{"formula": "layered hexagonal (held flat) ZnO with Na on 4.17% of the cation sites and B on 4.17% of the cation sites", "case": "stress-free, one quasi-random Zn44Na2B2O48 cell", "xc": "r2SCAN+rVV10", "remark": "not checked against measurements", "a-axis lattice constant [angstrom]": 3.377, "lattice parameter c [angstrom]": 4.525}
{"formula": "cubic zinc-blende AlN with 12.5% of the cations substituted by Sr and 12.5% by Sn", "case": "relaxed lattice parameters and positions (zero stress), one Al₃₆Sr₆Sn₆N₄₈ SQS, no configurational averaging", "xc": "DFT-PBEsol", "remark": "not checked against measurements", "a-axis lattice constant [angstrom]": 4.581}
{"formula": "Gd-substituted polar orthorhombic Hf₀.₂₅Zr₀.₇₅O₂ with Gd on 6.25% of cation sites and 1.56% of the O sites vacant to compensate it", "case": "relaxed lattice parameters and positions (zero stress), one Zr₂₃Hf₇Gd₂O₆₃ SQS, no configurational averaging", "xc": "DFT-r2SCAN", "remark": "not checked against measurements", "a-axis lattice constant [angstrom]": 5.294, "unit-cell parameter b [angstrom]": 5.081, "lattice parameter c [angstrom]": 5.120}
{"formula": "strontium and zirconium co-doped GaN, rocksalt phase, at 4.17% and 4.17% of the cation sites, respectively", "case": "relaxed lattice parameters and positions (zero stress), one Ga₄₄Sr₂Zr₂N₄₈ SQS, no configurational averaging", "xc": "r2SCAN+rVV10", "remark": "not checked against measurements", "a-axis lattice constant [angstrom]": 4.285}
{"formula": "zinc-blende ZnO doped with 8.33% Li on the cation sublattice and compensated by 4.17% vacancies on the O sublattice", "case": "relaxed lattice parameters and positions (zero stress), one Zn₄₄Li₄O₄₆ SQS, no configurational averaging", "xc": "DFT-r2SCAN", "remark": "not checked against measurements", "a-axis lattice constant [angstrom]": 4.559}
{"formula": "a (001) superlattice of anatase TiO2 and GeO2", "case": "2 and 1 cation planes in turn, stress-free, space group C2/c, the ideal anatase cell's axes a ≤ b", "xc": "DFT (LDA)", "remark": "not checked against measurements", "a-axis lattice constant [angstrom]": 3.676, "b lattice parameter [angstrom]": 3.676, "c [angstrom]": 9.626, "V_f.u. [Å^3]": 32.51, "maximum deviation of the cell angles from 90° [°]": 1.1}
{"formula": "cubic zinc-blende AlN with 16.7% of the cations substituted by Sr and 16.7% by Ti", "case": "relaxed lattice parameters and positions (zero stress), one Al₃₂Sr₈Ti₈N₄₈ SQS, no configurational averaging", "xc": "r2SCAN+rVV10", "remark": "not checked against measurements", "a-axis lattice constant [angstrom]": 4.587}
{"formula": "perovskite CaTiO3 with 1 Zn for Ti and 2 La for Ca in 8 formula units", "case": "lowest arrangement found, stress-free, space group P1, pseudocubic axes a ≤ b ≤ c", "xc": "DFT-PBEsol", "remark": "not checked against measurements", "a-axis lattice constant [angstrom]": 3.831, "b lattice parameter [angstrom]": 3.845, "c [angstrom]": 3.858, "V_f.u. [Å^3]": 56.83}
{"formula": "magnesium and germanium co-doped AlN, rocksalt phase, at 25% and 25% of the cation sites, respectively", "case": "relaxed lattice parameters and positions (zero stress), one Al₂₄Mg₁₂Ge₁₂N₄₈ SQS, no configurational averaging", "xc": "r2SCAN+rVV10", "remark": "not checked against measurements", "a-axis lattice constant [angstrom]": 4.130}
{"formula": "layered hexagonal (held flat) GaN with Mg on 25% of the cation sites and Ge on 25% of the cation sites", "case": "stress-free, one quasi-random Ga24Mg12Ge12N48 cell", "xc": "DFT-PBEsol", "remark": "not checked against measurements", "a-axis lattice constant [angstrom]": 3.376, "lattice parameter c [angstrom]": 4.528}
{"formula": "B-Lu co-doped h-BN-like AlN (4.17% B, 4.17% Lu of cation sites), constrained to be planar", "case": "relaxed lattice parameters and positions (zero stress), one Al₄₄B₂Lu₂N₄₈ SQS, no configurational averaging", "xc": "DFT-r2SCAN", "remark": "not checked against measurements", "a-axis lattice constant [angstrom]": 3.279, "lattice parameter c [angstrom]": 4.244}
{"formula": "B1-MgO/B1-ZnO (001) superlattice", "case": "1/1 cation-plane stacking, stress-free, P4/mmm, pseudocubic a ≤ b", "xc": "DFT-PBEsol", "remark": "not checked against measurements", "a-axis lattice constant [angstrom]": 4.244, "b lattice parameter [angstrom]": 4.244, "c [angstrom]": 4.235, "V_f.u. [Å^3]": 19.07}